First-principles data

## In$_{4}$TeSe$_{2}$S [P3m1, #156]
HSE06 results
calculated band gap E$_{g}$: 0.97 eV

## V6Co8Ni8Ge7 [Fm-3m]
GGA-PBE results
cell volume per atom: 12.2 A^3/atom

## Hf$_{2}$N (hafnium nitride) [P4$_{2}$/mnm, #136], at p = 4 GPa
r²SCAN results
a: 5.280 Å
length of lattice vector c: 3.223 Å
ρ: 13.71 g cm⁻³
average nearest-neighbor distance: 2.205 Å
shortest center-to-vertex distance in the Hf coordination polyhedron: 2.205 Å
largest Hf–ligand distance in the first coordination shell: 2.221 Å

## LiTaO3 [Cmcm], -3% biaxial strain in the (100) plane, other dimensions held
PET-OMAD-S (machine-learned potential) results
remark: without LO-TO splitting
highest Γ-point phonon frequency: 920 cm^-1

## La$_{5}$N$_{4}$As [C2/m, #12]
PBE+D3 results
E$_{f}$: -1.32 eV atom⁻¹

## Na$_{2}$ScTa$_{2}$O$_{8}$ (sodium scandium tantalum oxide) [P4/mmm, #123]
MACE-MPA-0 (machine-learned potential) results
lowest zone-center optical phonon frequency (negative if imaginary): -285.8 cm^-1

## Li$_{2}$TaNbO$_{6}$ (lithium tantalum niobium oxide) [R3, #146], uniaxial [1$\bar{1}$00] strain of +0.8%
PET-OMAD-S (machine-learned potential) results
cell volume per atom: 10.5 A^3/atom

## PbZnBiCl (lead zinc bismuth chloride) [P$\bar{6}$m2, #187], (0001) in-plane biaxial strain of -1%
LDA results
calculated band gap E$_{g}$: 0.00 eV

## ScTaO$_{4}$ (scandium tantalum oxide) [I$\bar{4}$m2, #119], uniaxial [100] strain of +1.5%
GLLB-SC results
calculated minimum direct energy gap: 5.412 eV

## AuGaBr$_{4}$ (gold gallium bromide) [C2/m, #12], at p = 3 GPa
GLLB-SC results
calculated minimum direct energy gap: 2.697 eV

## Sr$_{2}$ZrSnO$_{6}$ (strontium zirconium tin oxide) [I4/m, #87], (100) in-plane biaxial strain of -1.6%
GGA-PBEsol results
energy difference ΔE with respect to the unstrained lattice: 7.340 meV/atom
average in-plane stress (σ$_{xx}$ + σ$_{yy}$)/2 (tensile > 0): -5.345 GPa

## TlSe-type InGaSe$_{2}$, (100) in-plane biaxial strain of -1.5%
GGA-PBE results
energy difference ΔE with respect to the unstrained lattice: 2.602 meV/atom
average in-plane stress (σ$_{xx}$ + σ$_{yy}$)/2 (tensile > 0): -0.956 GPa